First-principles data

Task: estimate the PET-OMat-S (machine-learned potential) result for the (1 1 0) surface plane of B2 potassium chloride [#221] (10.9 Å film).
Answer: E$_{surf}$ 0.18 J/m2
As measured, KCl (Fm-3m) has a mean surface energy of 0.11 J/m² (298 K).

Q: What does DFT-LDA give for the (11$\bar{2}$0) surface plane of trigonal InAl$_2$Sb$_3$ [#156] (9.0 Å film) (remark: doubtful: it includes the strain energy of another functional's geometry)?
A: The E$_{surf}$ is 0.63 J/m2.

Task: estimate the HSE06@PBE result for the (0001) surface plane of beta-silicon nitride (7.3 Å film).
Answer: computed smallest valence-to-conduction band gap at the same k-point 3.346 eV
Experimentally, bulk Si3N4 (c (cubic), Fd-3m) has a band gap of 4.8 eV.

Task: estimate the GGA-PBEsol result for hexagonal ZrFe$_6$Si$_6$ [#191] (remark: not the ground state).
Answer: mean atomic volume 12.1 Å³/atom

Q: What does PET-MAD-S 1.6 (machine-learned potential) give for tetragonal Li$_2$BrCl [#123]?
A: The Debye temperature Θ$_D$ from the average sound velocity is 330.1 K.

Task: estimate the DFT-LDA result for a neutral Te vacancy (site 4 of 7) in WMo3STe7 [Pm] (48-atom cell, from the pure elements) (remark: doubtful: it includes the strain energy of another functional's geometry).
Answer: formation enthalpy 2.78 eV

Task: estimate the GGA-PBE result for InGaScAlO6 [R3] (remark: doubtful: it includes the strain energy of another functional's geometry).
Answer: enthalpy of formation -2.39 eV per atom

Task: estimate the GGA-PBEsol result for trigonal Li$_5$Al$_4$ [#164].
Answer: lattice constant a 4.427 angstrom and unit-cell parameter c 8.353 angstrom